formula, space group, case, method, result, lab value
Cu3Si2, No. 166, "(10-11) surface plane, thickness t = 4.6 Å", HISS, calculated E_g 0.0 eV, -
CN4Nb4Ta, No. 107, "neutral N vacancy (site 4 of 4), cell size N_atoms = 50", r²SCAN, average displacement of first-nearest-neighbor atoms away from the defect site -0.180 angstrom; maximum host-atom displacement 0.416 angstrom, -
Bi2Li4Sr, No. 166, "(11-20) surface plane, thickness t = 9.5 Å", PET-MAD-S 1.6 (machine-learned potential), surface energy γ 0.6 J m⁻², -
hcp aluminum, No. 194, "substitutional Ge, dopant: Ge, 2.08%", GGA-PBEsol, mean density of states in a window of roughly ±0.4 eV centred on E_F 0.444 states/eV per atom, -
B2GaP2Sb, No. 156, "(11-20) surface plane, thickness t = 5.4 Å", r²SCAN, surface energy γ 0.9 J m⁻², -
Sc2Te3, Fddd, "(001) surface, 6.1 Å film", HSE, surface energy γ 0.4 J m⁻², -
Ca3Ga3Ge2Pd, No. 189, "(10-10) surface plane, thickness t = 17.9 Å", GGA-PBEsol, mean density of states in a window of roughly ±0.2 eV centred on E_F 0.472 states/eV per atom, -
platinum silicide, No. 140, "(110) surface plane, thickness t = 11.6 Å", GGA-PBEsol, work function Φ 4.4 eV, PtSi (Pnma): work function 4.97 eV